crystal, space group, system, functional, remark, binding energy of the complex for Fermi level at the host's own trapped hole's level (positive means attraction) [eV]
monoclinic ZrO2, P21/c, Al on Zr's site next to Si on Zr's site, HSE06 hybrid DFT, the host may rearrange around Al_Zr–Si_Zr(+2); the host may rearrange around Al_Zr(+1), 0.75